Simulation summary

crystal & space group & method & solar energy absorption of an opaque layer [%] & luminous transmittance T_lum for a 10 nm thin film [%] & spectral extent of optical hyperbolicity [eV] & ⟨ε_2^inter⟩ (800–2500 nm) \\
\hline
GaLaSn & Cc, No. 9 & DFT (r2SCAN) & 47 & 22 & 0.00 & 36 \\